According to DFT-r2SCAN, K2SrBe2Cl8 (R-3m) has a formation energy per atom of -2.13 eV/atom.
According to r²SCAN+rVV10, C12H8CoN4O2 (P21/c) has a formation energy per atom of -0.10 eV/atom.
According to DFT-r2SCAN, Nb4V2Si5 (Ibam) has a formation energy per atom of -0.68 eV/atom.
According to DFT-r2SCAN, LaVNiP2 (I-4m2) has a formation energy per atom of -1.12 eV/atom.